DFT results

Hf substitution at Mo paired with a neighbouring H adatom, free-standing 2D 2H-MoTe2 / DFT-HSE06 (remark: the same atoms are lower as another defect; such sites, shapes and spins missed their lab check) / Hf–H bond length to the nearest neighbor (q = +1): 1.98 Å / Bader (QTAIM) charge of the Hf atom, q = +1: 1.67 e / H–Te bond length to the nearest neighbor (q = +1): 1.88 Å / Bader (QTAIM) charge of the H atom, q = +1: -0.26 e / spin magnetic moment per supercell, charge state 0: 1 Bohr magnetons / Hf–H bond length to the nearest neighbor (q = 0): 1.98 Å